With r²SCAN, we obtain for an In atom (bonded to 6 O; 2.79 Å from the defect) at interstitial H (charge +1; as a hydroxyl; nearest metals Ga at 2.3 Å, Zn at 2.4 Å, Zn at 2.6 Å, In at 2.8 Å and In at 2.8 Å) in a-InGaZnO4 (remark: such values missed their lab check, which had only other elements; a learned potential made the glass; includes a lasting rearrangement of the glass; the sign means little, as η is near 1) a quadrupole coupling C_Q of ¹¹⁵In of 143 MHz and a field-gradient asymmetry η of 0.92.